When Al3As3GaP (space group #25) is calculated with r2SCAN, the volume per atom is 22 Å^3/atom. We ran HSE06 on Co3Mn2Tl (space group #65) (remark: doubtful: it relaxed to a cell whose proportions differ from the given one's by over 8%) and found that its volume per atom is 15 Å^3/atom. We ran r2SCAN on HgSiSr (space group #194) and found that its volume per atom is 26 Å^3/atom. When Ge2Sn (space group #44) is calculated with GFN1-xTB (tight binding), the volume per atom is 27 Å^3/atom.